1. L12 Ni₃Ge: LDA (remark: doubtful: the average over energy may be far from the value at the Fermi level itself, and can even change the other way) near-Fermi-level density of states (DOS, window half-width ≈ 0.4 eV) 0.650 states/eV per atom
2. Pd₁₃Au₃ [Amm2], palladium-site nickel (Ni(Pd)) (site 1 of 7), 1 in 26: r²SCAN (remark: doubtful) near-Fermi-level density of states (DOS, window half-width ≈ 0.4 eV) 1.157 states/eV per atom, degree of spin polarisation around EF -39.23 %, total spin magnetic moment of the cell 10.06 Bohr magnetons
3. TiCu₂Al [Fm3̄m], aluminum-site germanium (Ge(Al)), 1 in 8: HSE06 near-Fermi-level density of states (DOS, window half-width ≈ 0.4 eV) 0.344 states/eV per atom
4. ZrRuRhGa [F-43m]: MS-B86bl near-Fermi-level density of states (DOS, window half-width ≈ 0.4 eV) 0.145 states/eV per atom
5. FeCo3Pt4 [I4/mmm], Cu substituting for Co (next to 4 Co and 8 Pt), 1 in 12: PBEsol near-Fermi-level density of states (DOS, window half-width ≈ 0.4 eV) 1.042 states/eV per atom, degree of spin polarisation around EF -48.18 %, total spin magnetic moment of the cell 38.38 Bohr magnetons, highest spin magnetic moment among all atomic sites 3.012 Bohr magnetons
6. V₃Cu₂ [Fmmm]: SOGGA near-Fermi-level density of states (DOS, window half-width ≈ 0.4 eV) 0.780 states/eV per atom
7. Ti5Re3 [Pmm2]: BLYP near-Fermi-level density of states (DOS, window half-width ≈ 0.4 eV) 1.225 states/eV per atom
8. TiAuAl [I4mm], aluminum-site lead (Pb(Al)), 1 in 9: HISS near-Fermi-level density of states (DOS, window half-width ≈ 0.4 eV) 0.346 states/eV per atom
9. YZn₆Ga₂ [P4/mmm], neutral missing yttrium atom (V(Y)), 36-atom cell: HSE06 (remark: doubtful) near-Fermi-level density of states (DOS, window half-width ≈ 0.4 eV) 0.220 states/eV per atom
10. CaMg₅Y₄ [P4/mmm]: r²SCAN near-Fermi-level density of states (DOS, window half-width ≈ 0.4 eV) 0.920 states/eV per atom
11. La₂Ru₃Ni [R3̄m], neutral ruthenium antisite on the lanthanum site (Ru(La)), 24-atom cell: r²SCAN near-Fermi-level density of states (DOS, window half-width ≈ 0.4 eV) 1.027 states/eV per atom
12. Pd₄Ni₂Ge₂Si [Amm2], neutral missing silicon atom (V(Si)), 36-atom cell: HSEsol near-Fermi-level density of states (DOS, window half-width ≈ 0.4 eV) 0.271 states/eV per atom
13. KEuSiS₄ [P2₁/m], neutral missing sulfur atom (V(S)) (site 1 of 3), 28-atom cell: optPBE-vdW near-Fermi-level density of states (DOS, window half-width ≈ 0.4 eV) 1.141 states/eV per atom, degree of spin polarisation around EF 96.07 %, total spin magnetic moment of the cell 26 Bohr magnetons, highest spin magnetic moment among all atomic sites 6.409 Bohr magnetons
14. Y₂VIr₃ [R3̄m], neutral missing yttrium atom (Va(Y)), 24-atom cell: r2SCAN-L near-Fermi-level density of states (DOS, window half-width ≈ 0.4 eV) 0.651 states/eV per atom
15. Au₃In₅Sn [P3m1], neutral missing indium atom (V(In)) (site 4 of 5), 36-atom cell: MGGAC near-Fermi-level density of states (DOS, window half-width ≈ 0.4 eV) 0.355 states/eV per atom
16. Ca₂Ir₂GaSi [P4mm], calcium-site magnesium (Mg(Ca)) (8-fold site), 1 in 8: rev-vdW-DF2 near-Fermi-level density of states (DOS, window half-width ≈ 0.4 eV) 0.364 states/eV per atom
17. CaMgY2 [P4mm], W substituting for Ca, 1 in 8: r²SCAN near-Fermi-level density of states (DOS, window half-width ≈ 0.4 eV) 1.145 states/eV per atom
18. CaYRhPd [F4̄3m], neutral missing palladium atom (V(Pd)), 32-atom cell: HSE06 near-Fermi-level density of states (DOS, window half-width ≈ 0.4 eV) 0.364 states/eV per atom
19. palladosilicide (Pd₂Si): HISS near-Fermi-level density of states (DOS, window half-width ≈ 0.4 eV) 0.168 states/eV per atom
20. PtPdIn [C2/m], neutral missing platinum atom (V(Pt)) (next to 6 In, 4 Pd and 2 Pt), 36-atom cell: PBEsol near-Fermi-level density of states (DOS, window half-width ≈ 0.4 eV) 0.382 states/eV per atom
21. Ta4W2Mo3 [P-3m1], Hf substituting for Ta (next to 7 Mo, 4 Ta and 3 W), 6.25% Hf: r2SCAN+SOC near-Fermi-level density of states (DOS, window half-width ≈ 0.4 eV) 0.644 states/eV per atom
22. Nb6MoCr [I4/mmm], Cu substituting for Cr, 1 in 4: vdW-DF2 near-Fermi-level density of states (DOS, window half-width ≈ 0.4 eV) 1.057 states/eV per atom
23. Ag₂IrF₆ [P3̄1m], silver-site mercury (Hg(Ag)), 1 in 6: N12 near-Fermi-level density of states (DOS, window half-width ≈ 0.4 eV) 0.612 states/eV per atom, degree of spin polarisation around EF -37.92 %, total spin magnetic moment of the cell 1.999 Bohr magnetons, highest spin magnetic moment among all atomic sites 0.450 Bohr magnetons
24. WMn₂Si [Fm3̄m], tungsten-site niobium (Nb(W)), 1 in 8: r2SCAN+SOC near-Fermi-level density of states (DOS, window half-width ≈ 0.4 eV) 0.532 states/eV per atom
25. Ca₃RhZn₃ [P1̄], zinc-site gallium (Ga(Zn)) (3-fold site), 1 in 12: PBEsol near-Fermi-level density of states (DOS, window half-width ≈ 0.4 eV) 0.608 states/eV per atom
26. YIrZn [Cmcm]: vdW-DF near-Fermi-level density of states (DOS, window half-width ≈ 0.4 eV) 0.477 states/eV per atom
27. Ni₂Se₃ [R3̄]: mBEEF near-Fermi-level density of states (DOS, window half-width ≈ 0.4 eV) 0.552 states/eV per atom
28. Mo₃VSe₃Te₅ [P3m1], neutral vanadium antisite on the molybdenum site (site 2 of 3), 36-atom cell: rVV10 near-Fermi-level density of states (DOS, window half-width ≈ 0.4 eV) 0.399 states/eV per atom, degree of spin polarisation around EF -8.10 %, total spin magnetic moment of the cell 2.727 Bohr magnetons, highest spin magnetic moment among all atomic sites 0.923 Bohr magnetons
29. Ni₂Si [P6̄2m], silicon-site arsenic (As(Si)) (11-fold site), 1 in 9: r2SCAN+rVV10 (remark: doubtful: the average over energy may be far from the value at the Fermi level itself, and can even change the other way) near-Fermi-level density of states (DOS, window half-width ≈ 0.4 eV) 0.316 states/eV per atom
30. TiVMoCo [P4mm]: r2SCAN+rVV10 near-Fermi-level density of states (DOS, window half-width ≈ 0.4 eV) 0.918 states/eV per atom
31. Sr2N2I [P-1], La substituting for Sr, 1 in 12: HSE06 near-Fermi-level density of states (DOS, window half-width ≈ 0.4 eV) 0.161 states/eV per atom
32. Ti₅Ta₃N₄ [P4mm], titanium-site tungsten (W(Ti)) (site 1 of 5), 1 in 20: r²SCAN near-Fermi-level density of states (DOS, window half-width ≈ 0.4 eV) 0.620 states/eV per atom